Mn2FeRh4Sb in I4/mmm by DFT (r2SCAN) => G 75 GPa, Young's modulus of elasticity 198 GPa
inverse trirutile Cr2WO6, (110) face by DFT (r2SCAN) => IP 6.50 eV
ScNiP in Pnma, (210) face, no spin by DFT (r2SCAN) => work function Φ 3.77 eV
TiV2Tc2Co in P42/mmc by DFT (r2SCAN) => mean E_vac for a set of vacancies 2.22 eV
Pd6AuAl in Cmcm, (010) face by RPBE => RPBE adsorption energy of H -0.17 eV, RPBE adsorption energy of OH 0.68 eV, RPBE adsorption energy of H relative to that of OH -0.85 eV
pyrochlore Gd2Mn2O7 by DFT (r2SCAN) => crystallographic density Dx 7.15 g/cm3, energy above the convex hull of competing phases -40 meV/atom, cohesive energy (E_coh) 6.00 eV/atom
Rb2LiAlAs2 in Ibam, (010) face by band alignment in G0W0 (on r2SCAN's bands) => G0W0 ionization potential 2.58 eV, G0W0 electron affinity of the most stable surface 0.00 eV
MnTi2O6 in Pnnm, (100) face by r2SCAN+U => adsorption energy for H2O bound to a cationic metal or metalloid centre -1.14 eV, adsorption energy for NH3 bound to a cationic metal or metalloid centre -1.29 eV, cation-site adsorption energy of H2O relative to that of NH3 0.15 eV
YMn7Co16Al8 in Fm-3m by DFT (r2SCAN) => crystallographic density Dx 7.05 g/cm3, energy above the convex hull of competing phases 60 meV/atom, cohesive energy (E_coh) 4.40 eV/atom, DOS at the Fermi level 0.35 per eV per atom
Ba4Ir3O12 in R-3m by hybrid DFT (HSE06) => theoretical minimum direct band gap 1.27 eV
antiperovskite Mn3ZnN by DFT (r2SCAN) => maximum local magnetic moment 3.02 μ_B, magnetisation μ0M 0.00 T, Fermi-level spin polarization magnitude 0.00 %, energy of the lowest non-ferromagnetic order relative to the ferromagnetic state -23 meV per magnetic atom; vs observed: ordered moment = 0.617 μB (cubic, for Mn, 4.2 K, Mn I site)
GeSbO3(AsO4) in P21 by r2SCAN+rVV10 => vertical energy gap from the conduction band edge to the next band up 2.55 eV, smallest separation ΔE_min to the next band for near-edge hole states 0.00 eV, minimum eigenvalue of the hole effective-mass tensor 3.69 m_e, maximum eigenvalue of the hole effective-mass tensor 43.6 m_e, splitting between the spin-up and spin-down valence band maxima 0.00 eV, splitting between the top two valence bands at the VBM 0.29 eV
La3Ag4Zn2As6 in P31m, neutral La vacancy by DFT (r2SCAN) => change in net spin moment caused by a single vacancy 0.00 μ_B
Cs2Mg4SiF14 in C2/m by DFT (r2SCAN) => total magnetic moment per atom 0.00 μB/atom
FeNi2Rh3 in Cmmm by DFT (r2SCAN) => crystallographic density Dx 10.53 g/cm3, energy above the convex hull of competing phases 48 meV/atom, cohesive energy (E_coh) 5.07 eV/atom, DOS at the Fermi level 1.03 per eV per atom
KAlSi in P4/nmm, (001) face by r2SCAN+rVV10 => work function Φ 1.57 eV